At the MACE-MPA-0 (machine-learned potential) level, NiTiZr2 [#99] (remark: without LO-TO splitting) shows a maximum zone-center phonon frequency (no LO-TO splitting) of 203 cm-1.

According to PBEsol, ZnY6Se5 [#12] (remark: without LO-TO splitting) has a maximum zone-center phonon frequency (no LO-TO splitting) of 207 cm-1.

According to PBEsol, InLa3Ge [#69] (remark: without LO-TO splitting) has a maximum zone-center phonon frequency (no LO-TO splitting) of 171 cm-1.

According to SevenNet-0 (machine-learned potential), BaAgF6 [C2/m] (remark: doubtful; without LO-TO splitting) has a maximum zone-center phonon frequency (no LO-TO splitting) of 429 cm-1.

At the PET-OMAD-S+D3(BJ) (machine-learned potential) level, AlB2P2As [#119] (remark: without LO-TO splitting) shows a maximum zone-center phonon frequency (no LO-TO splitting) of 701 cm-1.

At the PET-OMat-S (machine-learned potential) level, ScPd4Ga2Al [R-3m] (remark: without LO-TO splitting) shows a maximum zone-center phonon frequency (no LO-TO splitting) of 308 cm-1.

At the SevenNet-l3i5 (machine-learned potential) level, ZnAgAu2 [#166] (remark: without LO-TO splitting) shows a maximum zone-center phonon frequency (no LO-TO splitting) of 198 cm-1.

At the PET-MAD-S 1.6 (machine-learned potential) level, Zn3Cu2Ta [#123] (remark: without LO-TO splitting) shows a maximum zone-center phonon frequency (no LO-TO splitting) of 221 cm-1.

According to PBEsol, CuCaAs [#187] (remark: without LO-TO splitting) has a maximum zone-center phonon frequency (no LO-TO splitting) of 244 cm-1.

At the PBEsol level, WVNb2C3 [#160] (remark: without LO-TO splitting) shows a maximum zone-center phonon frequency (no LO-TO splitting) of 694 cm-1.

At the LDA level, FeLiCl4 [#82] (remark: without LO-TO splitting) shows a maximum zone-center phonon frequency (no LO-TO splitting) of 385 cm-1.

According to rVV10, ReMo2WSe8 [#6] (remark: without LO-TO splitting) has a maximum zone-center phonon frequency (no LO-TO splitting) of 306 cm-1.

At the PBEsol level, YFeF6 [Fm-3m] (remark: without LO-TO splitting) shows a maximum zone-center phonon frequency (no LO-TO splitting) of 619 cm-1.

At the PET-OMAD-S (machine-learned potential) level, In2Ag2Au7 [#12] (remark: without LO-TO splitting) shows a maximum zone-center phonon frequency (no LO-TO splitting) of 187 cm-1.

At the SevenNet-0 (machine-learned potential) level, Ta5W4Ru [P4/mmm] (remark: without LO-TO splitting) shows a maximum zone-center phonon frequency (no LO-TO splitting) of 151 cm-1.

At the PET-OMat-S (machine-learned potential) level, NiPt5GeSi2 [#38] (remark: without LO-TO splitting) shows a maximum zone-center phonon frequency (no LO-TO splitting) of 420 cm-1.

At the r2SCAN level, Bi2HgCaBa [#36] (remark: without LO-TO splitting) shows a maximum zone-center phonon frequency (no LO-TO splitting) of 200 cm-1.

According to PBEsol, CuScB [#63] (remark: without LO-TO splitting) has a maximum zone-center phonon frequency (no LO-TO splitting) of 820 cm-1.

According to PBEsol, InSc2S [#166] (remark: without LO-TO splitting) has a maximum zone-center phonon frequency (no LO-TO splitting) of 369 cm-1.

At the PET-OMat-S (machine-learned potential) level, IrNi4Zn5 [P4/mmm] (remark: without LO-TO splitting) shows a maximum zone-center phonon frequency (no LO-TO splitting) of 234 cm-1.

According to PBEsol, TiCu2Li2S4 [#121] (remark: without LO-TO splitting) has a maximum zone-center phonon frequency (no LO-TO splitting) of 458 cm-1.

According to PBEsol, In3Ag2RhLa3 [#189] (remark: without LO-TO splitting) has a maximum zone-center phonon frequency (no LO-TO splitting) of 169 cm-1.

According to PBEsol, SrCuIn3 [I4mm] (remark: without LO-TO splitting) has a maximum zone-center phonon frequency (no LO-TO splitting) of 191 cm-1.

According to PET-OMat-S (machine-learned potential), In3Se4 [#12] (remark: without LO-TO splitting) has a maximum zone-center phonon frequency (no LO-TO splitting) of 182 cm-1.

According to PET-OMAD-S (machine-learned potential), Pd6Cu5Ge [Cmmm] (remark: without LO-TO splitting) has a maximum zone-center phonon frequency (no LO-TO splitting) of 234 cm-1.

At the MACE-MPA-0 (machine-learned potential) level, Ti2CrCN2 [Immm] (remark: without LO-TO splitting) shows a maximum zone-center phonon frequency (no LO-TO splitting) of 586 cm-1.

According to MACE-MPA-0 (machine-learned potential), Zr8N2O3 [#12] (remark: without LO-TO splitting) has a maximum zone-center phonon frequency (no LO-TO splitting) of 521 cm-1.

At the PBEsol level, Fe5VTi4 [#123] (remark: without LO-TO splitting) shows a maximum zone-center phonon frequency (no LO-TO splitting) of 375 cm-1.

According to EAM (force field), Co4WTa [#186] (remark: without LO-TO splitting) has a maximum zone-center phonon frequency (no LO-TO splitting) of 413 cm-1.

According to PBEsol, Ni3Sb2As2 [#14] (remark: without LO-TO splitting) has a maximum zone-center phonon frequency (no LO-TO splitting) of 264 cm-1.

According to PBEsol, Pd5S2 [#15] (remark: without LO-TO splitting) has a maximum zone-center phonon frequency (no LO-TO splitting) of 335 cm-1.

At the PET-OMat-S (machine-learned potential) level, MoTaO4 [#109] (remark: doubtful: it relaxed to a cell whose proportions differ from the given one's by over 8%; without LO-TO splitting) shows a maximum zone-center phonon frequency (no LO-TO splitting) of 797 cm-1.